DFT results

At the r2SCAN level, an O atom (of a hydroxyl; neighbours Zn at 2.00 Å (which has 4 O), Zn at 2.15 Å (4 O), In at 2.18 Å (6 O); H at 0.979 Å; 0.98 Å from the defect) at interstitial H (charge +1; as a hydroxyl; nearest metals Zn at 2.5 Å, Zn at 2.5 Å, In at 2.6 Å, Zn at 2.7 Å and Ga at 3.1 Å) in am-InGaZnO4 (remark: such values missed their lab check; a learned potential made the glass; includes a lasting rearrangement of the glass; the sign means little, as η is near 1) shows a ¹⁷O quadrupole coupling constant (C_Q) of -5.49 MHz and an asymmetry parameter η of the electric field gradient tensor of 0.85.
According to LAK on r2SCAN geometries, an O atom (bonded to 2 In, 1 Ga and 1 Zn at 1.86 to 2.20 Å) in amorphous mixed oxide of indium, gallium and zinc in the atomic proportions 3:1:2 (melt-quench model no. 2, without defects) (remark: such values missed their lab check; a learned potential made the glass) has a ¹⁷O quadrupole coupling constant (C_Q) of -2.24 MHz.